Simulation summary

Q: What does r2SCAN+rVV10 give for 6-atom ruthenium cluster on the (111) surface of silver (unreacted with the surface) (remark: this method missed its lab check)?
A: The energy of the heaped or upright form less the flat-lying form is -0.46 eV.

Task: estimate the PBEsol result for a 3-atom Cu cluster on β-Si3N4(0001) with 6.0 Si-H and 6.0 NH per nm² (unreacted with the surface) (remark: the same calculation in r2SCAN+rVV10 missed its lab check; rests on an intact structure that is metastable against reacting with the surface; the flat form may be barely stable, or a saddle).
Answer: energy of the heaped or upright form less the flat-lying form -0.23 eV

Task: estimate the HSE06+D3(BJ)//r2SCAN+rVV10 result for a cluster of 4 Rh atoms on the bare (0001) surface of α-Al<sub>2</sub>O<sub>3</sub> (unreacted with the surface) (remark: the same calculation in r2SCAN+rVV10 missed its lab check; the flat form isn't level).
Answer: energy of the heaped or upright form less the flat-lying form 0.32 eV

Task: estimate the r2SCAN+rVV10 result for 2-atom gold cluster on the (0001) surface of ruthenium (unreacted with the surface) (remark: this method missed its lab check; the program warned about an electronic state).
Answer: energy of the heaped or upright form less the flat-lying form 1.98 eV

Q: What does RPBE give for a cluster of 2 Rh atoms on the bare RuO<sub>2</sub>(110) surface (unreacted with the surface) (remark: the same calculation in r2SCAN+rVV10 missed its lab check; the slab's magnetism may be an artefact)?
A: The energy of the heaped or upright form less the flat-lying form is 1.30 eV.

Q: What does r2SCAN+rVV10 give for a 2-atom Cu cluster on bare hexagonal La2O3(0001) (unreacted with the surface) (remark: this method missed its lab check)?
A: The energy of the heaped or upright form less the flat-lying form is 0.32 eV.

Q: What does r2SCAN+rVV10 give for Ag_6 cluster on monolayer MoS<sub>2</sub> (unreacted with the surface) (remark: this method missed its lab check; the flat form isn't level)?
A: The energy of the heaped or upright form less the flat-lying form is -0.32 eV.

Q: What does r2SCAN+rVV10 give for a 6-atom In cluster on bare monoclinic HfO2(-111) (unreacted with the surface) (remark: this method missed its lab check; a larger cell may hold a lower, longer shape; the flat form isn't level)?
A: The energy of the heaped or upright form less the flat-lying form is 0.24 eV.